Computed values

Within r2SCAN+D3(BJ), Ga8TeSSe6 in Cm, monoclinic is found to have a formation energy of -0.65 eV per atom.